Computed values

amorphous InGaZnO4 (cooled at 270 K/ps), O atom (bonded to 1 In, 1 Ga and 1 Zn; 2.91 Å from the defect) at an O vacancy holding one H (charge -1; as H on metal; the missing O was bonded to 2 In and 1 Ga; nearest metals Ga at 1.6 Å, In at 2.1 Å, In at 2.7 Å, Ga at 3.5 Å and Ga at 3.6 Å) / HSE06 on r2SCAN geometries (remark: such values missed their lab check; a learned potential made the glass; it may ionize in a larger cell; metals trap two of the electrons, and in HSE06 such forms are almost never as stable as charge +1) / quadrupole coupling C_Q of ¹⁷O: 5.17 MHz